{"formula": "Cu3Ni3Sn2", "sg": "No. 166", "case": "at 5 GPa", "xc": "PBE", "electronic density of states near the Fermi level (within about 0.2 eV) [states/eV per atom]": 0.418}